Simulation summary

r2SCAN meta-GGA predicts that Ge2Si(10-10) (space group P-3m1) (3.4 Å slab, dangling bonds saturated with H) has a computed Eg of 2.64 eV.

r2SCAN+SOC predicts that Ba-site Rb in BaPtZn (space group P63/mmc) (1 of 8 replaced) (remark: doubtful) has a DOS near EF (about ±0.4 eV) of 0.335 states/eV per atom.

HSE06 hybrid DFT gives a neutral Se-on-S antisite in Mg3CdS2Se2 (space group Cmm2) (32-atom cell) a computed largest Eg near the Fermi energy of 3.192 eV and a computed occupied-unoccupied gap of 3.192 eV.

HSE06 hybrid DFT gives Sr4PtAg (space group P4/mmm) a DOS near EF (about ±0.4 eV) of 0.504 states/eV per atom.